Calculated properties

hydroxylated hexagonal La2O3(0001), with 10.0 OH per nm², Ta atom (in Cl4Ta; bonded to 4 Cl, and to O of the surface) of the adsorbed product of the step O-H* + TaCl5 → O-TaCl4* + HCl, coverage 0.83 per nm²
functional: r²SCAN+rVV10
remark: one of several forms of this termination; the surface is metastable, as it has a lower form; the product may have lower forms
shortest bond length Ta-Cl: 2.35 Å
longest bond length Ta-Cl: 2.38 Å
bond length Ta-O (to the surface): 1.74 Å
height above the adsorbate-free surface's top heavy atom: 1.9 Å

(101) facet of SiO<sub>2</sub> in the α-cristobalite phase capped with 4.9 F per nm², Ta atom (bonded to 5 Cl, and to F of the surface) of intact adsorbed TaCl5, coverage 0.61 per nm²
functional: r²SCAN+rVV10
shortest bond length Ta-Cl: 2.23 Å
longest bond length Ta-Cl: 2.34 Å
bond length Ta-F (to the surface): 2.50 Å
height above the adsorbate-free surface's top heavy atom: 1.9 Å